Computed values

At the DFT (r2SCAN) level, trigonal Zn₄TeSSe₂ (space group P3m1, trigonal) (-1% equibiaxial strain in (0001)) shows a lattice parameter a of 3.996 Å, a length of lattice vector c of 39.96 Å, a ρ of 5.221 g/cm3, a mean distance to the closest neighbouring atom of 2.427 Å, a minimum first-shell distance around Te of 2.551 Å and a first-shell Te bond distance (max.) of 2.636 Å.

According to DFT (r2SCAN), orthorhombic ordered W₀.₅Mo₀.₅Te₂ (space group Pmma, orthorhombic) (remark: doubtful: it includes the strain energy of another functional's geometry) has a ΔEf of -0.18 eV/atom.